compound  symmetry  system  method  shortest Sb–Te separation, defect charge -1 [Å]  off-center distance of the Sb dopant, charge state -1 [Å]
ordered Mg₀.₇₅Cd₀.₂₅Te  No. 215  substitutional Sb impurity at the Cd site (Sb_Cd), alloy with ordered site occupancies  HSE  2.98  1.08